DFT results

[LDA] Co7NiCu4 (P3m1), Pt substituting for Co (site 5 of 7), 14.3% Pt: average DOS within approximately ±0.4 eV of the Fermi level = 0.934 states/eV per atom, near-EF spin polarization = -37.40 %, total spin moment ms of the cell = 9.752 μ_B, largest local magnetic moment (spin contribution) = 1.634 μ_B
[LDA] trigonal MoN (P31c, #159): average DOS within approximately ±0.4 eV of the Fermi level = 0.403 states/eV per atom
[HSE06] cubic AgSrBa3 (Pm-3m, #221): average DOS within approximately ±0.4 eV of the Fermi level = 1.033 states/eV per atom
[v2-sregTM] monoclinic Pt4Ti3ZrSi4 (Pm, #6), neutral V_Ti defect (site 1 of 3), 24-site supercell: average DOS within approximately ±0.4 eV of the Fermi level = 0.527 states/eV per atom
[GGA-PBEsol] WNi3 (Pm-3n): average DOS within approximately ±0.4 eV of the Fermi level = 0.409 states/eV per atom, Voigt–Reuss–Hill shear modulus = 55.94 GPa, Young's modulus (Voigt–Reuss–Hill average) = 157.0 GPa, C11 = 503.3 GPa, C12 = 153.9 GPa, C44 = 19.52 GPa
[r²SCAN] orthorhombic Ti3B4 (Immm, #71): average DOS within approximately ±0.4 eV of the Fermi level = 0.365 states/eV per atom
[r²SCAN] GeSi11C2 (R3m), P substituting for C (site 1 of 2), 1 in 6: average DOS within approximately ±0.4 eV of the Fermi level = 0.107 states/eV per atom
[GGA-PBEsol] tetragonal NiV8 (I4/mmm, #139), neutral O_i defect, 27-site supercell: average DOS within approximately ±0.4 eV of the Fermi level = 1.030 states/eV per atom
[HSE06] monoclinic NbZr5C6 (C2/m, #12), neutral B_i defect, 36-site supercell: average DOS within approximately ±0.4 eV of the Fermi level = 0.172 states/eV per atom
[HSE06+D3(BJ)] trigonal Sn8Nb4S12Se11Cl (P3m1, #156): average DOS within approximately ±0.4 eV of the Fermi level = 0.166 states/eV per atom
[HSE06] YPdAl (Pnma): average DOS within approximately ±0.4 eV of the Fermi level = 0.390 states/eV per atom
[GGA-PBEsol] orthorhombic TiTa2C3 (Pmmm, #47): average DOS within approximately ±0.4 eV of the Fermi level = 0.311 states/eV per atom
[HSE06] tetragonal GaPdCoTi (I-4m2, #119), neutral Co_Pd defect, 32-site supercell (remark: doubtful: the average over energy may be far from the value at the Fermi level itself, and can even change the other way): average DOS within approximately ±0.4 eV of the Fermi level = 0.218 states/eV per atom
[AM05] cubic AlTiSr2O6 (Fm-3m, #225), neutral V_Ti defect, 40-site supercell: average DOS within approximately ±0.4 eV of the Fermi level = 0.754 states/eV per atom
[optB88-vdW] BiPd5Se2, sheet: average DOS within approximately ±0.4 eV of the Fermi level = 0.593 states/eV per atom
[HSE06] triclinic Ag2Pt3 (P1, #1), Mg_Ag defect (site 3 of 4), sublattice concentration 1/12: average DOS within approximately ±0.4 eV of the Fermi level = 0.523 states/eV per atom
[r²SCAN] tetragonal Al5Co4V (P4/mmm, #123), neutral Vac_Co defect (site 2 of 2), 40-site supercell: average DOS within approximately ±0.4 eV of the Fermi level = 0.453 states/eV per atom
[r²SCAN-L] Ba3Nb4O12 (Im-3m) (remark: doubtful): average DOS within approximately ±0.4 eV of the Fermi level = 0.186 states/eV per atom
[GGA-PBEsol] trigonal GaRu3Ti2 (P-3m1, #164): average DOS within approximately ±0.4 eV of the Fermi level = 0.581 states/eV per atom, Voigt–Reuss–Hill shear modulus = 100.8 GPa, Young's modulus (Voigt–Reuss–Hill average) = 264.4 GPa, C11 = 367.0 GPa, C12 = 170.6 GPa, C13 = 167.0 GPa
[OFR2] tetragonal Pd5ScS (P4/mmm, #123): average DOS within approximately ±0.4 eV of the Fermi level = 0.426 states/eV per atom
[AM05] orthorhombic Sn2Ir2Ba (Cmme, #67), Ge_Sn defect (4-fold site), sublattice concentration 1/12: average DOS within approximately ±0.4 eV of the Fermi level = 0.602 states/eV per atom
[r²SCAN] rhombohedral V2Ti2Ta3C7 (R-3m, #166), F_C defect (next to 6 Ta), doped with 4.76% fluorine: average DOS within approximately ±0.4 eV of the Fermi level = 0.314 states/eV per atom
[HSE06] orthorhombic Rh2HgPdO6 (Cmmm, #65), N_O defect (2-fold site), sublattice concentration 1/18: average DOS within approximately ±0.4 eV of the Fermi level = 0.207 states/eV per atom
[optB88-vdW] LaGa2Al2 (I4/mmm): average DOS within approximately ±0.4 eV of the Fermi level = 0.417 states/eV per atom